formula; space group; system; theory; remark; result
the gas-phase oxidative addition IrCl(CO)3 + HI → IrHClI(CO)3; -; -; ωB97M-V//ωB97X-D3(BJ); -; "Eckart tunnelling factor κ at 100 °C for the highest TS 1; Eckart tunnelling factor κ at 200 °C for the highest TS 1; Eckart tunnelling factor κ at 300 °C for the highest TS 1; Eckart tunnelling factor κ at 400 °C for the highest TS 1"
IGZO; P2/m; tungsten substitutional on gallium, Ga and Zn ordered in rows, charge +2, spin 1/2, about Cs symmetry, nucleus: Zn with 4 O at 1.92 to 2.06 Å, 3.3 Å from the atom with the most spin, mean of 2 alike; HSE06 hybrid DFT; sensitive to the k-mesh; "quadrupole coupling constant of ⁶⁷Zn 14.3 MHz; nuclear quadrupole coupling asymmetry η 0.62; Voronoi spin population of the atom 0.001 electrons"
shorted capacitor of tetragonal (P42/nmc) Hf0.5Zr0.5O2 (100) between O-ended RuO2(100) electrodes; -; 8 cation planes thick, ordered alloy, clamped to the polar phase's lattice, pseudocubic indices, fourfold axis in the plane along the polar phase's long axis, rutile RuO2 strained to fit the film, abrupt single-domain model; LDA on r2SCAN+rVV10 geometries; "the same calculation in HSE06 missed its lab check; an electrode reconstructed"; "two-interface average electron barrier Φ_e 2.42 eV; p-type SBH (average of both contacts) 1.73 eV"
amorphous In-Ga-Zn-O (In:Ga:Zn = 2:1:1); -; "O atom (bonded to 1 Ga and 2 Zn; to 2 Ga and 2 Zn without the defect; 2.79 Å from the defect) at an O vacancy (charge 0; the missing O was bonded to 1 In, 2 Ga and 1 Zn; nearest metals Ga at 1.6 Å, Ga at 1.6 Å, In at 2.2 Å, Zn at 2.4 Å and In at 3.7 Å)"; LAK on r2SCAN geometries; "such values missed their lab check; a learned potential made the glass"; NQCC C_Q for ¹⁷O -3.38 MHz
one Mg adatom at the A step of Pd(111), the step with a square microfacet; -; -; transition-state theory on RPBE with PBEsol's prefactor; "the same calculation in r2SCAN+rVV10 missed its lab check on barriers; the slab's magnetism may be an artefact"; "ledge-diffusion hop rate per path along the step bottom at 25 °C 2.3e+07 s⁻¹; ledge-diffusion hop rate per path along the step bottom at 100 °C 2.7e+08 s⁻¹; ledge-diffusion hop rate per path along the step bottom at 250 °C 4.6e+09 s⁻¹; ledge-diffusion hop rate per path along the step bottom at 400 °C 2.2e+10 s⁻¹"
ferroelectric orthorhombic hafnia; -; lithium substitutional on hafnium, dopant-favourable growth limit, (Δμ_Li, Δμ_Hf) = (-2.8, -9.15) eV with respect to the elements; r2SCAN with HSE06 band edges; not checked against measurements; "formation energy at the VBM for charge state +3 2.94 eV; formation energy at the VBM for charge state +2 4.00 eV"
aluminum nitride; -; gallium–lithium complex (Ga_Al–Li_Al), charge -1, spin 1/2, about Cs symmetry, nucleus: N with 3 Al at 1.82 to 1.85 Å and 1 Li at 1.95 Å, 3.31 Å from the atom with the most spin, mean of 2 alike; HSE06 hybrid DFT; -; "¹⁴N Fermi contact hyperfine constant 2.92 MHz; ¹⁴N anisotropic hyperfine constant b (A∥ = a + 2b) 1.93 MHz; Voronoi spin population of the atom 0.035 electrons; s-projected spin magnetization within the atom's PAW sphere 0.002 electrons; N_p↑ − N_p↓ in the atom's PAW sphere 0.025 electrons"
H interstitial in an amorphous Sn-Zn mixed oxide (Sn:Zn = 1:2 by moles of metal); -; site-averaged; HISS; "a learned potential made the glass; not checked against measurements; only 6 of 18 sites gave a value; in r2SCAN it would probably ionise first at some sites"; lowest E_b, metal-bound H → OH, single hop, charge -1 1.08 eV